DFT results

Calculations on Pd2Au2MoTe5 in P-1, #2 with r2SCAN+rVV10 yield a ΔH_f of -0.19 eV atom⁻¹.
With r2SCAN+rVV10, we obtain for ZrVTe4 in P2/m, #10 a ΔH_f of -0.73 eV atom⁻¹.
With r2SCAN+rVV10, we obtain for AgBi3 in P-3m1, #164 a ΔH_f of 0.02 eV atom⁻¹.
Calculations on Cr3Ni3Pd in Imm2, #44 (no spin) with DFT (r2SCAN) yield a ΔH_f of 0.26 eV atom⁻¹.